First-principles data

RuNiIrAl2 in I4mm was studied in WC, where its density of states within about 0.2 eV of the Fermi level equals 0.976 states/eV per atom.